Simulation summary

substitutional N at the O site in low-density amorphous InGaZnO₄ (ρ = 5.24 g/cm³) (charge 0, with N bonded to Zn at 1.96 Å, Ga at 1.96 Å, In at 2.19 Å) was studied in r2SCAN meta-GGA (remark: a learned potential made the glass), where its Bader partial charge on that nitrogen equals -1.14 e.